Computed values

the bcc Mo(110) / 7 atomic planes of N-terminated rock-salt TiN(111) / bcc Mo(110) junction, listed from the bottom up, matched at 10:9:10 surface cells, strained by up to 0.9%, close-packed rows parallel by PBEsol + Landauer transport (remark: the same calculation in r2SCAN missed its lab check on sharp joins of pure metals; an idealized interface) → resistance-area product 2.30 fΩ m², mean electron reflectance 73.3 %, G/A (Landauer) 0.3185 ×10¹⁵ S/m²
native oxide of tungsten, modeled as amorphous WO3 with 4.1 OH per nm², reaction MoCl5 → MoCl4* + Cl* at a full inhibitor layer of butanethiol (bound by BuSH + OH* → C4H9S* + H2O; 4.1 per nm²), less one molecule per cell,, 1.46 nm² cell by rev-vdW-DF2//r2SCAN+rVV10 (remark: not checked against measurements; from a constrained structure, not a true saddle; one patch of a glass that a learned potential made) → E_TS relative to the separated reactants 0.23 eV, reaction barrier from the adsorbed state 1.44 eV, transition-state destabilization by the inhibitor (positive if raised), inhibited minus uninhibited surface at their respective best sites 0.78 eV
zinc-blende GaSb in F-43m, interstitial Mo by r2SCAN+rVV10 with HSE06 band edges (remark: an unsure finite-size correction; a lower state may be missing; such peaks were too low in GaN) → peak emission energy E_em for electron capture at charge +1 (if radiative) 0.38 eV
pristine RuAl (110) facet, surface Ru atom (bonded to 6 Al and 4 Ru, and to S of the adsorbate; 0.1 Å above the adsorbate-free surface's top heavy atom; one of 2 alike) beside adsorbed atomic S, coverage 1.00 per nm² by r2SCAN+rVV10 → d_min(Ru–Al) 2.54 Å, max. Ru-Al bond distance 2.69 Å, min. Ru-Ru bond distance 2.90 Å, Ru-Ru bond length (max) 3.06 Å, r(Ru_surf–S_ads) 2.26 Å
Al3Ti in I4/mmm, tetragonal, random vacancies on the Al sublattice, D022 structure, 3.1 per 100 lattice sites, or 4% of the Al sites, atoms at rest, averaged over directions by LDA + Kubo-Greenwood on PBEsol geometries (remark: not checked against measurements) → residual resistivity ρ_0 67.9 μΩ cm, ratio of residual resistivity ρ_0 to defect content 22 μΩ cm per % of sites
gas-phase reaction cyclo[C(CH2)CHCHCHCH] → cyclo[C(CH)CHCHCHCH] + H by RPBE//PBE0-D3(BJ) → ΔH_298K of reaction 440.4 kJ/mol
bare tungsten(110), reaction [C2H5O]* + Hf(MeCp)2Me(OMe) → Me* + [C2H5O]Hf(MeCp)2(OMe) (Hf(MeCp)2Me(OMe) = methoxo(methyl)bis(methylcyclopentadienyl)hafnium) at a full inhibitor layer of ethanol (bound by EtOH → C2H5O* + ½ H2; 6.7 per nm²), less one molecule per cell,, 1.48 nm² cell, gas at 10 Pa by transition-state theory on r2SCAN+rVV10 (remark: not checked against measurements; a higher saddle may lie on the way; an inhibitor lifts off the surface, over an unknown barrier; from a constrained structure, not a true saddle; includes a rearrangement of the surface; the reference layer relaxed to a lower form; the top may be a constrained point on the way into the layer; with estimated vibrations) → log10(net TOF / s⁻¹) at 150 °C, without competing reactions -28.7, log10(net TOF / s⁻¹) at 250 °C, without competing reactions -24.2, log10(net TOF / s⁻¹) at 350 °C, without competing reactions -21.2
the reaction SiClN(C(CH3)(NCH(CH3)2))(CH(CH3)2)* → SiN(C(CH3)(NCH(CH3)2))(CH(CH3)2)* + Cl* on Ni-terminated δ-Ni2Si(100) (axes b < a < c) by harmonic transition-state theory on optB88-vdW//rev-vdW-DF2 (remark: the same calculation in rev-vdW-DF2 missed its lab check on barriers; the surface itself rearranges) → log10 k_b (s⁻¹ per site, unit coverages) at 300 °C 7.1